Computed values

Crystal & Symmetry & Functional & Remark & Result \\
\hline
triclinic nickel niobate (NiNb$_{2}$O$_{6}$) & P-1, triclinic & r²SCAN+U & the magnetic order is undecided & maximum local moment m$_{max}$ 1.70 μ_B; magnetic polarization J 0.21 T; energy of the lowest non-ferromagnetic order relative to the ferromagnetic state 0.0 meV per magnetic atom \\
trigonal Li$_{18}$PtTa$_{17}$O$_{36}$ & P3m1, trigonal & DFT-r2SCAN & - & maximum local moment m$_{max}$ 0.07 μ_B \\
trigonal Sc$_{2}$Zr$_{3}$N$_{4}$ & P-3m1, trigonal & DFT-r2SCAN & the magnetic order is undecided & maximum local moment m$_{max}$ 0.06 μ_B; magnetic polarization J 0.04 T; Fermi-level spin polarization magnitude 30 % \\
Mo3Mn3B4 & Amm2 & DFT-r2SCAN & the magnetic order is undecided & maximum local moment m$_{max}$ 2.48 μ_B; magnetic polarization J 0.00 T; Fermi-level spin polarization magnitude 0.00 %; energy of the lowest non-ferromagnetic order relative to the ferromagnetic state -1 meV per magnetic atom \\
orthorhombic Nd$_{2}$Co$_{2}$Al & Immm, orthorhombic & DFT-r2SCAN & 4f moments left out & maximum local moment m$_{max}$ 1.51 μ_B; magnetic polarization J 0.27 T; Fermi-level spin polarization magnitude 9 %; energy of the lowest non-ferromagnetic order relative to the ferromagnetic state 5 meV per magnetic atom \\
tetragonal Ca$_{47}$MnSn$_{16}$O$_{16}$ & I4/mmm, tetragonal & DFT-r2SCAN & the magnetic order is undecided & maximum local moment m$_{max}$ 4.18 μ_B; magnetic polarization J 0.03 T; energy of the lowest non-ferromagnetic order relative to the ferromagnetic state -1 meV per magnetic atom \\
monoclinic FeTaTe$_{3}$ & P2$_{1}$/m, monoclinic & r²SCAN+rVV10 & - & maximum local moment m$_{max}$ 2.78 μ_B; magnetic polarization J 0.00 T; energy of the lowest non-ferromagnetic order relative to the ferromagnetic state -92 meV per magnetic atom \\
trigonal Bi$_{7}$Ru$_{16}$SbO$_{48}$ & P-31m, trigonal & DFT-r2SCAN & - & maximum local moment m$_{max}$ 1.31 μ_B; magnetic polarization J 0.00 T; energy of the lowest non-ferromagnetic order relative to the ferromagnetic state -49 meV per magnetic atom \\